{"compound": "hexagonal MoNb2TaS8", "space_group": "P-6m2", "system": "neutral Nb_i, 48-atom supercell, referenced to the pure elements", "method": "MACE-MPA-0 (machine-learned potential)", "remark": "doubtful: it includes the strain energy of another functional's geometry", "defect formation energy [eV]": -1.75}
{"compound": "orthorhombic Ga2IrHf5", "space_group": "Fmmm", "system": "neutral Ir_Ga, 32-atom supercell, referenced to the pure elements", "method": "PET-OMat-S (machine-learned potential)", "defect formation energy [eV]": -0.92}